First-principles data

- Co_Cu at the θ-CuAl2(001)/TiN(001) CSL interface with Al termination of the θ-CuAl2, site of lowest segregation energy, one solute atom per 0.72 nm², near-coincidence match of 1:4 surface cells, in-plane rotation 0°, misfit accommodated by straining TiN 0.3% and 0.3%: DFT (r2SCAN) (remark: an idealized interface, with no sites tried inside the TiN) minimum Co-Al distance from the solute 2.37 angstrom, minimum Co-Cu distance from the solute 2.54 angstrom, minimum Co-Ti distance from the solute 3.26 angstrom, Bader charge of solute Co -3.80 e, m_Hirshfeld of the Co solute 0.00 μB, volume of the Voronoi polyhedron around the Co solute 12.1 Å3